Within HSE06 (partly with r2SCAN force constants) + T-matrix and Boltzmann transport, N in an interstitial position (N_i) in zinc-blende InP (F-43m, No. 216) (1 × 10²⁰ cm⁻³ neutral defects, each with 1 unpaired spin) (remark: the same calculation in r2SCAN missed its lab check; leaves out scattering by the defect's spin or reorientation; from a small supercell, whose images affect the defect strongly; rough, as an atom is too loosely held to be harmonic) is found to have a kL (T = 300 K, boundary scattering length 20 nm) of 3.92 W/mK, a kL (T = 300 K, boundary scattering length 100 nm) of 8.63 W/mK and a kL (T = 300 K, boundary scattering length 1000 nm) of 16.4 W/mK.

Within r2SCAN + T-matrix and Boltzmann transport, Ir on Si's site in beta-Si3N4 (P63/m) (charge +1, no free-carrier scattering, averaged over directions) (remark: this method missed its lab check on dopants that give free carriers; the defect's scattering is probably a little low; rough, as it's largely extrapolated to long waves; this method makes the pure crystal's conductivity far too high) is found to have a lattice part of the thermal conductivity at 300 K with 1 × 10²¹ defects per cm³ of 14.9 W/mK.

Within PBEsol (partly with r2SCAN force constants) + T-matrix and Boltzmann transport, Zn in an interstitial position (Zn_i) in zinc-blende InAs (F-43m, No. 216) (charge +2, defect conc. 1E20 cm-3, w/o free-carrier scattering) (remark: the same calculation in r2SCAN missed its lab check on dopants that give free carriers; the defect's scattering is probably a little low; the host's gap nearly or wholly closes in this functional) is found to have a phonon thermal conductivity at 300 K including only the defect's force-constant perturbation and not its mass of 13.7 W/mK.

A substitutional Er impurity at the Si site (Er_Si) in 4H-SiC (P6_3mc, No. 186) (4H, site Si_k, q = +1, 2S = 2, no phonon-carrier scattering, directional avg.) was studied in r2SCAN + T-matrix and Boltzmann transport (remark: this method missed its lab check on dopants that give free carriers; the defect's scattering is probably a little low; leaves out scattering by the defect's spin or reorientation; rough, as it's largely extrapolated to long waves; rough, as its electronic state depends on the k-points; sensitive to a small gap between the defect's levels), where its lattice part of the thermal conductivity at 300 K with 1 × 10²¹ defects per cm³ equals 31.9 W/mK.

Within HSE06 (partly with r2SCAN force constants) + T-matrix and Boltzmann transport, a substitutional W impurity at the Ga site (W_Ga) in alpha-GaN (charge state +1, 2 unpaired electrons, free-carrier scattering neglected, defect concentration 1 × 10²⁰ cm⁻³, directionally averaged) (remark: the same calculation in r2SCAN missed its lab check on dopants that give free carriers; the defect's scattering is probably a little low; leaves out scattering by the defect's spin or reorientation; from a small supercell, whose images affect the defect strongly) is found to have a lattice thermal conductivity at 300 K with defect scattering from force-constant changes only of 154 W/mK.

Se on O's site in bixbyite In2O3 (Ia-3) (charge +4, Se relaxed off the site, like an interstitial beside a vacancy, no free-carrier scattering) was studied in HSE06 (partly with r2SCAN force constants) + T-matrix and Boltzmann transport (remark: the same calculation in r2SCAN missed its lab check on dopants that give free carriers; the defect's scattering is probably a little low), where its kL (300 K, defect conc. 1e17 cm⁻³) equals 12.7 W/mK, its lattice thermal conductivity κL (300 K, 1e18 defects/cm³) equals 12.5 W/mK, its lattice thermal conductivity at 300 K for a defect concentration of 1 × 10¹⁹ cm⁻³ equals 10.7 W/mK and its phonon thermal conductivity at 300 K and a defect density of 1 × 10²⁰ cm⁻³ equals 6.39 W/mK.

As in an interstitial position (As_i) in wurtzite AlN (P6_3mc, No. 186) (1 × 10²⁰ cm⁻³ neutral defects, each with 1 unpaired spin) was studied in r2SCAN + T-matrix and Boltzmann transport (remark: this method missed its lab check; leaves out scattering by the defect's spin or reorientation), where its phonon thermal conductivity normal to the c-axis at 300 K equals 99.6 W/mK and its κL ∥ c at 300 K equals 103 W/mK.

Within HSE06 (partly with r2SCAN force constants) + T-matrix and Boltzmann transport, a substitutional Fe impurity at the Ga site (Fe_Ga) in alpha-Ga2O3 (charge state +2, 3 unpaired electrons, free-carrier scattering neglected, defect concentration 1 × 10²⁰ cm⁻³) (remark: the same calculation in r2SCAN missed its lab check on dopants that give free carriers; the defect's scattering is probably a little low; leaves out scattering by the defect's spin or reorientation) is found to have a phonon thermal conductivity normal to the c-axis at 300 K of 12.9 W/mK and a κL ∥ c at 300 K of 14.2 W/mK.

Within HSE06 (partly with r2SCAN force constants) + T-matrix and Boltzmann transport, B in an interstitial position (B_i) in rutile GeO2 (P4_2/mnm, No. 136) (+3 charge state, excluding phonon scattering by free carriers, isotropic average) (remark: the same calculation in r2SCAN missed its lab check on dopants that give free carriers; the defect's scattering is probably a little low) is found to have a kL (300 K, defect conc. 1e17 cm⁻³) of 52.4 W/mK, a lattice thermal conductivity κL (300 K, 1e18 defects/cm³) of 52.2 W/mK, a lattice thermal conductivity at 300 K for a defect concentration of 1 × 10¹⁹ cm⁻³ of 50.0 W/mK, a phonon thermal conductivity at 300 K and a defect density of 1 × 10²⁰ cm⁻³ of 37.6 W/mK and a lattice part of the thermal conductivity at 300 K with 1 × 10²¹ defects per cm³ of 17.1 W/mK.

Within HSE06 (partly with r2SCAN force constants) + T-matrix and Boltzmann transport, a substitutional Zr impurity at the Ga site (Zr_Ga) in zinc-blende GaAs (1 × 10²⁰ cm⁻³ neutral defects, each with 1 unpaired spin) (remark: the same calculation in r2SCAN missed its lab check; leaves out scattering by the defect's spin or reorientation; from a small supercell, whose images affect the defect strongly) is found to have a kL (T = 300 K, boundary scattering length 20 nm) of 5.73 W/mK, a kL (T = 300 K, boundary scattering length 100 nm) of 10.5 W/mK and a kL (T = 300 K, boundary scattering length 1000 nm) of 15.4 W/mK.

A substitutional B impurity at the In site (B_In) in wurtzite InN (+1 charge state with 1 unpaired electron, B relaxed away from the lattice site, without free-carrier scattering, orientationally averaged) was studied in PBEsol (partly with r2SCAN force constants) + T-matrix and Boltzmann transport (remark: the same calculation in r2SCAN missed its lab check on dopants that give free carriers; the defect's scattering is probably a little low; leaves out scattering by the defect's spin or reorientation; from a small supercell, whose images affect the defect strongly; the host's gap nearly or wholly closes in this functional; sensitive to a small gap between the defect's levels), where its kL (300 K, defect conc. 1e17 cm⁻³) equals 112 W/mK, its lattice thermal conductivity κL (300 K, 1e18 defects/cm³) equals 108 W/mK, its lattice thermal conductivity at 300 K for a defect concentration of 1 × 10¹⁹ cm⁻³ equals 85.8 W/mK, its phonon thermal conductivity at 300 K and a defect density of 1 × 10²⁰ cm⁻³ equals 41.0 W/mK and its lattice part of the thermal conductivity at 300 K with 1 × 10²¹ defects per cm³ equals 12.9 W/mK.

Within HSE06 (partly with r2SCAN force constants) + T-matrix and Boltzmann transport, As on O's site in monoclinic HfO2 (P21/c) (threefold O site, charge +5, As relaxed off the site, like an interstitial beside a vacancy, no free-carrier scattering, 1e20 defects/cm³, axes a < b < c) (remark: the same calculation in r2SCAN missed its lab check on dopants that give free carriers; the defect's scattering is probably a little low; the host's anharmonic force constants fit less well than usual) is found to have an a-axis phonon thermal conductivity at 300 K of 8.85 W/mK, a lattice thermal conductivity along the b axis at 300 K of 8.91 W/mK and a κph (⊥ ab, T = 300 K) of 7.74 W/mK.

Within PBEsol (partly with r2SCAN force constants) + T-matrix and Boltzmann transport, Pd in an interstitial position (Pd_i) in diamond cubic Si (Fd-3m, No. 227) (with 1 × 10²⁰ cm⁻³ of charge-neutral defects) (remark: the same calculation in r2SCAN missed its lab check; rough, as an atom is too loosely held to be harmonic) is found to have a phonon thermal conductivity at 300 K including only the defect's force-constant perturbation and not its mass of 68.8 W/mK.

Cr on Zn's site in wurtzite ZnO (P63mc) (charge +1, 3 unpaired electrons, no free-carrier scattering, 1e20 defects/cm³, averaged over directions) was studied in PBEsol (partly with r2SCAN force constants) + T-matrix and Boltzmann transport (remark: the same calculation in r2SCAN missed its lab check on dopants that give free carriers; leaves out scattering by the defect's spin or reorientation; the force constants are rough; sensitive to a small gap between the defect's levels), where its LTC at 300 K with the defect modelled solely by its mass difference ΔM equals 45.8 W/mK.

Substitutional Ca (Ca_C) in C (Fd-3m, No. 227) (charge state +2, 2 unpaired electrons, free-carrier scattering neglected) was studied in HSE06 (partly with r2SCAN force constants) + T-matrix and Boltzmann transport (remark: the same calculation in r2SCAN missed its lab check on dopants that give free carriers; leaves out scattering by the defect's spin or reorientation; may not be converged in the phonon mesh; rough, as its spin state depends on the k-points), where its kL (300 K, defect conc. 1e17 cm⁻³) equals 2590 W/mK, its lattice thermal conductivity κL (300 K, 1e18 defects/cm³) equals 2390 W/mK, its lattice thermal conductivity at 300 K for a defect concentration of 1 × 10¹⁹ cm⁻³ equals 1580 W/mK and its phonon thermal conductivity at 300 K and a defect density of 1 × 10²⁰ cm⁻³ equals 504 W/mK.

Ge on Zn's site in zinc-blende ZnSe (F-43m) (charge +2, no free-carrier scattering, 1e20 defects/cm³) was studied in HSE06 (partly with r2SCAN force constants) + T-matrix and Boltzmann transport (remark: the same calculation in r2SCAN missed its lab check on dopants that give free carriers; the change in the bonds probably reaches beyond the atoms calculated), where its LTC at 300 K with the defect modelled solely by its mass difference ΔM equals 17.5 W/mK.

Within PBEsol (partly with r2SCAN force constants) + T-matrix and Boltzmann transport, a substitutional B impurity at the In site (B_In) in ZnInGaO4 (R3m, No. 160) (ordered model, defect charge +3, 1 unpaired electron, B relaxed off-centre, carriers not scattering phonons, direction-averaged value) (remark: the same calculation in r2SCAN missed its lab check on dopants that give free carriers; the defect's scattering is probably a little low; leaves out scattering by the defect's spin or reorientation; the real, disordered material conducts heat much less well) is found to have a kL (300 K, defect conc. 1e17 cm⁻³) of 22.7 W/mK, a lattice thermal conductivity κL (300 K, 1e18 defects/cm³) of 22.5 W/mK, a lattice thermal conductivity at 300 K for a defect concentration of 1 × 10¹⁹ cm⁻³ of 20.8 W/mK, a phonon thermal conductivity at 300 K and a defect density of 1 × 10²⁰ cm⁻³ of 14.0 W/mK and a lattice part of the thermal conductivity at 300 K with 1 × 10²¹ defects per cm³ of 6.08 W/mK.